Computed values

## U4Zr4P7 (R3m)
r2SCAN meta-GGA results
ΔHf: -1.32 eV/atom

## As1 Pt1 Sb1 (Pnma), (100) face
DFT-LDA results
remark: perhaps lowered by a distortion
surface energy γ: 0.95 J/m2

## HfCu4Ag intermetallic (F-43m)
r2SCAN meta-GGA results
volume per atom: 13.7 A^3/atom

## GaVF5 (gallium vanadium fluoride) (C2/c), (10-1) face, slab: large
the study of adsorption in HSE06+D4 (starting from r2SCAN's structures) results
ΔE_ads of H (HSE06-D4): 0.43 eV

## Cs2NaGdH4F2 (Imm2)
HSE06 hybrid DFT results
calculated Eg^dir: 4.18 eV

## Au3SbS3 (R3c)
r2SCAN meta-GGA results
modulus of elasticity in shear: 14 GPa
Young's modulus of elasticity: 37 GPa

## Bi4 Na1 Re16 Ta14 Ti4 (P4/mmm)
r2SCAN meta-GGA results
volume per atom: 18.1 A^3/atom

## MnSn3O8 (manganese tin oxide) (P2/c), (21-1) face
r2SCAN+rVV10 results
E_vac − E_VBM: 6.99 eV

## N3 O2 Ti8 (C2/m), (110) face
r2SCAN meta-GGA results
surface energy γ: 2.12 J/m2

## CoAlO3 (cobalt aluminum oxide) (Pna2_1)
r2SCAN meta-GGA results
ΔHf: -2.23 eV/atom

## V3Pd2C2 (vanadium palladium carbide) (R-3m)
r2SCAN meta-GGA results
net spin moment: 0.00 μB/atom

## BaMo4N6 (barium molybdenum nitride) (Pmm2)
r2SCAN meta-GGA results
ΔHf: -0.75 eV/atom